Q: What does PBEsol on rescaled r²SCAN geometries give for Cl bound to the Si vacancy in CoSi in No. 198 (7 Co and 3 Si around the chlorine atom) (remark: not checked against measurements; the small cell strains the interstitial, raising its energy)?
A: The binding energy E_b between the vacancy and the Cl interstitial (zero-point vibrations omitted, positive if binding is favourable) is 7.04 eV and the E_b(Cl–vacancy) for interstitial Cl (positive = bound, incl. r²SCAN ZPE) is 7.07 eV.

Task: estimate the PBEsol on rescaled r²SCAN geometries result for Cl bound to the Al vacancy in AlV2C in No. 194 (Cl adjacent to 3 V) (remark: not checked against measurements).
Answer: binding energy E_b between the vacancy and the Cl interstitial (zero-point vibrations omitted, positive if binding is favourable) 3.96 eV and E_b(Cl–vacancy) for interstitial Cl (positive = bound, incl. r²SCAN ZPE) 3.97 eV

Q: What does PBEsol on rescaled r²SCAN geometries give for Cl bound to the Si vacancy in Pd2Si in No. 189 (lowest in energy of the symmetry-distinct Si sites, Cl–Pd coordination number 9) (remark: not checked against measurements)?
A: The binding energy E_b between the vacancy and the Cl interstitial (zero-point vibrations omitted, positive if binding is favourable) is 2.79 eV and the E_b(Cl–vacancy) for interstitial Cl (positive = bound, incl. r²SCAN ZPE) is 2.79 eV.

Q: What does RPBE on rescaled r²SCAN geometries give for Cl trapped at a vacancy of Ti in Ti2N in P42/mnm (Cl next to 5 Ti and 4 N) (remark: not checked against measurements; the lowest interstitial has a host atom off its site, which may take a high barrier to reach; in the undisturbed crystal it would dissolve less, bind to vacancies more strongly and perhaps move faster)?
A: The binding energy E_b between the vacancy and the Cl interstitial (zero-point vibrations omitted, positive if binding is favourable) is 2.43 eV and the E_b(Cl–vacancy) for interstitial Cl (positive = bound, incl. r²SCAN ZPE) is 2.44 eV.